HSE predicts that ZrNbMoN3 (space group P-3m1) has a near-Fermi-level density of states (DOS, window half-width ≈ 0.4 eV) of 0.328 states/eV per atom. r²SCAN predicts that a Te-for-Se substitution (Te_Se) (site 2 of 7) in V2Pt2SSe7 (space group Pm) (substituted fraction x = 1/14) (remark: doubtful: the average over energy may be far from the value at the Fermi level itself, and can even change the other way) has a near-Fermi-level density of states (DOS, window half-width ≈ 0.4 eV) of 0.271 states/eV per atom. r2SCAN+rVV10 predicts that Ti2Zn5Sn (space group Pbam) has a near-Fermi-level density of states (DOS, window half-width ≈ 0.4 eV) of 0.395 states/eV per atom. HSE gives BaGaGe (space group P6_3/mmc) a near-Fermi-level density of states (DOS, window half-width ≈ 0.4 eV) of 0.371 states/eV per atom. HSE predicts that a neutral Te-on-Mo antisite (TeMo) (site 1 of 3) in TaMo3Se6Te2 (space group Cm) (24 atoms per supercell) (remark: doubtful: the average over energy may be far from the value at the Fermi level itself, and can even change the other way) has a near-Fermi-level density of states (DOS, window half-width ≈ 0.4 eV) of 0.123 states/eV per atom. GGA-PBEsol predicts that a neutral Ni-on-Cu antisite (NiCu) (site 2 of 4) in Pt2NiCu9 (space group Cmmm) (24 atoms per supercell) has a near-Fermi-level density of states (DOS, window half-width ≈ 0.4 eV) of 0.705 states/eV per atom. LDA predicts that Ti3Ni4 (space group R-3) has a near-Fermi-level density of states (DOS, window half-width ≈ 0.4 eV) of 0.860 states/eV per atom. HSE gives TaVSi (space group P4/nmm) a near-Fermi-level density of states (DOS, window half-width ≈ 0.4 eV) of 0.362 states/eV per atom. r2SCAN+D3(BJ) gives PdNb2Se6 (space group C2/m) a near-Fermi-level density of states (DOS, window half-width ≈ 0.4 eV) of 0.181 states/eV per atom. HSEsol gives the neutral Sr self-interstitial (Sr_i) in SrCa8Pd6 (space group R-3) (30 atoms per supercell) a near-Fermi-level density of states (DOS, window half-width ≈ 0.4 eV) of 0.371 states/eV per atom. r2SCAN-L predicts that SrIr2Si2 (space group I4/mmm) has a near-Fermi-level density of states (DOS, window half-width ≈ 0.4 eV) of 0.276 states/eV per atom. HISS gives Mo2Al2B7C (space group Fmm2) (long dopant–dopant distance) a near-Fermi-level density of states (DOS, window half-width ≈ 0.4 eV) of 0.170 states/eV per atom. vdW-DF2 predicts that FeCo11Ni3Cu3 (space group P3) (long dopant–dopant distance) has a near-Fermi-level density of states (DOS, window half-width ≈ 0.4 eV) of 0.932 states/eV per atom, a spin polarization near the Fermi level of -62.50 %, a net magnetic moment of the simulation cell (spin only) of 44.17 μB and a maximum spin magnetic moment on a single atom of 2.509 μB. GGA-PBEsol gives a neutral La vacancy (8-fold site) in La3In3Ga (space group P-1) (28-atom cell) a near-Fermi-level density of states (DOS, window half-width ≈ 0.4 eV) of 0.889 states/eV per atom. SOGGA11 gives RhCo3Al4 (space group P4/mmm) a near-Fermi-level density of states (DOS, window half-width ≈ 0.4 eV) of 0.464 states/eV per atom. HSEsol gives a neutral vacancy on the Nb sublattice (VNb) (13-fold site) in Nb6FeSn2 (space group P31m) (27 atoms per supercell) a near-Fermi-level density of states (DOS, window half-width ≈ 0.4 eV) of 0.524 states/eV per atom.